With PET-OMat-S (machine-learned potential), we obtain for a Mn dopant on a Co site in cubic MoCoGa in F-43m (1 in every 8 substituted) a substitutional energy of 0.69 eV.
With PBEsol, we obtain for a neutral Sb vacancy in hexagonal Ti6CSb2 in P-62m (supercell size: 27 atoms) a D(E) averaged from about 0.4 eV below to about 0.4 eV above EF of 0.890 states/eV per atom.
With LDA, we obtain for a 2D form of monoclinic AlTe in C2/m (1-layer) a conduction band minimum below the vacuum level of 3.41 eV.
Calculations on triclinic Mn2Fe5 in P-1 with PBEsol yield an average volume per atom of 10.7 Å³/atom.
Calculations on the (001) orthorhombic NaCuZrTe3 surface in Pnma (slab thickness = 16.3 Å) with HISS yield a computed Eg^dir of 1.092 eV.
Calculations on an As dopant on a Ge site (site 1 of 3) in orthorhombic La2Ni3PtGe4 in C222 (1 in every 12 substituted) with PBEsol yield a D(E) averaged from about 0.4 eV below to about 0.4 eV above EF of 0.608 states/eV per atom.
With PBEsol, we obtain for the (11-20) surface of NiF3 in R-3 (12.0 Å film) a net spin moment of 0.25 μB per atom.
Calculations on trigonal MgZn2SSe2 in P3m1 with HSE06 yield a computed electronic band gap of 2.58 eV.